First-principles data

1. CdCl2 (I-42d): PBE B0 4 GPa
2. SnGe2S3 (P-3m1): PBEsol wavenumber of the lowest-lying optical phonon at the Brillouin zone centre (negative if imaginary) -73.95 1/cm
3. Nb2SSe3 (P-6m2), biaxially strained by +1% in the (0001) plane: r2SCAN (remark: doubtful) electronic DOS in a window of about ±0.4 eV centered on the Fermi energy 0.695 states/eV per atom
4. Ni2GaAl2 (P3m1): PBEsol heat of formation -0.58 eV atom⁻¹
5. NbAs2 (I4/mmm): MACE-MPA-0 (machine-learned potential) isotropic shear modulus μ (Hill approximation) 88.74 GPa, Young's modulus (Voigt–Reuss–Hill average) 226.9 GPa, C11 284.3 GPa, C12 166.5 GPa, C13 87.38 GPa, C33 293.7 GPa
6. SnSi7 (P3m1), under biaxial strain of +2% in the (0001) plane, other dimensions fixed: r2SCAN computed lowest direct bandgap 0.327 eV
7. CuBiTeCl2 (Cmcm): r2SCAN+D3(BJ) ρ 6.209 g/cm3, mean distance to the closest neighbouring atom 2.713 Å, a-axis lattice constant 4.250 Å, b lattice parameter 13.20 Å, c 8.981 Å, average Te-site bond length (2 nearest neighbors) 2.424 Å
8. Pb4S2SeTe (Cmmm): PBE (remark: without LO-TO splitting) maximum zone-center phonon frequency (no LO-TO splitting) 183 1/cm
9. ZnSnO2, sheet: LDA computed lowest direct bandgap 2.645 eV
10. BaSrTi2O6 (P4/mmm), strained +1.5% in shear between [110] and [001]: r2SCAN mean distance to the closest neighbouring atom 2.110 Å, shortest O–neighbor distance in the first coordination shell 1.934 Å, longest center-to-vertex distance in the O coordination polyhedron 2.023 Å
11. MnCo (P4/mmm), under biaxial strain of -3% in the (110) plane, other dimensions fixed: LDA (VWN) (remark: doubtful: it includes the strain energy of another functional's geometry) strain energy per atom 5.045 meV per atom
12. V8Cr2O15F5 (Amm2): PBE+U volume per atom 11.1 A^3/atom
13. wurtzite HgSe (P63mc): LDA (remark: doubtful: it includes the strain energy of another functional's geometry) energy relative to zinc blende 6.16 meV per atom
14. TiWVC2 (R3m): PET-OMat-S (machine-learned potential) volume per atom 11.2 A^3/atom
15. Ta2CS (R-3m), -3.6% biaxial strain in the (10-10) plane, other dimensions held: r2SCAN electronic DOS in a window of about ±0.2 eV centered on the Fermi energy 0.315 states/eV per atom, ⟨vF⟩ 6.293 10⁵ m/s, strain energy per atom 63.61 meV per atom, mean in-plane stress (negative in compression) -22.48 GPa
16. PdCuAl4 (P4/mmm): MACE-MPA-0 (machine-learned potential) heat of formation -0.26 eV atom⁻¹